{"formula": "F5KZr(100)", "sg": "Immm", "case": "slab thickness = 10.4 Å", "xc": "GGA-PBEsol", "surface energy γ [J/m^2]": 0.29}
{"formula": "AuInSc(10-10)", "sg": "P63/mmc", "case": "slab thickness = 8.3 Å", "xc": "r2SCAN+D3(BJ)-ATM", "remark": "doubtful: it includes the strain energy of another functional's geometry", "surface energy γ [J/m^2]": 1.48}
{"formula": "AsSY(010)", "sg": "Pnma", "case": "slab thickness = 7.5 Å", "xc": "SCAN+rVV10", "remark": "doubtful: it includes the strain energy of another functional's geometry", "surface energy γ [J/m^2]": 1.13}
{"formula": "CrFeSi(110)", "sg": "F-43m", "case": "slab thickness = 16.8 Å", "xc": "TM", "surface energy γ [J/m^2]": 3.23}
{"formula": "Ir8Cu", "sg": "I4/mmm", "case": "(100) surface, 16.2 Å film", "xc": "PET-MAD-S 1.6 (machine-learned potential)", "surface energy γ [J/m^2]": 2.86}
{"formula": "Ta3W2C5", "sg": "Immm", "case": "(010) surface, 8.8 Å film", "xc": "GGA-PBEsol", "surface energy γ [J/m^2]": 1.57}
{"formula": "BiNiTe(110)", "sg": "Pmn21", "case": "slab thickness = 12.7 Å", "xc": "HSE", "remark": "doubtful: it includes the strain energy of another functional's geometry", "surface energy γ [J/m^2]": 0.41}
{"formula": "Pb5S2SeTe2", "sg": "Imm2", "case": "(010) surface, 6.2 Å film", "xc": "r²SCAN", "surface energy γ [J/m^2]": 0.12}
{"formula": "AlCa4Sn3(101)", "sg": "I4/mcm", "case": "slab thickness = 8.0 Å", "xc": "DFT-LDA", "remark": "doubtful: it includes the strain energy of another functional's geometry", "surface energy γ [J/m^2]": 0.91}
{"formula": "Heusler AlPd2Ti(110)", "case": "slab thickness = 15.3 Å", "xc": "r²SCAN", "surface energy γ [J/m^2]": 1.58}
{"formula": "Ti3In2", "sg": "R-3m", "case": "(0001) surface, 4.9 Å film", "xc": "r²SCAN", "remark": "doubtful: it includes the strain energy of another functional's geometry", "surface energy γ [J/m^2]": 1.57}
{"formula": "CO3Sr(110)", "sg": "Ama2", "case": "slab thickness = 5.4 Å", "xc": "r2SCAN+D4", "surface energy γ [J/m^2]": 0.57}